DFT results

BEEF-vdW on rescaled rev-vdW-DF2 geometries run on Al/Ir-terminated IrAl(110) with one outermost Al atom replaced by Br, Br does not stay on-site when relaxed (remark: the same calculation in rev-vdW-DF2 missed its lab check on pure metals) finished: substitution energy of Br for Al (Br referenced to gas-phase HBr minus ½ H2, Al to solid Al) = 1.53 eV, segregation energy relative to the equivalent site 4.4 Å below the surface (negative if this site is favored) = -5.75 eV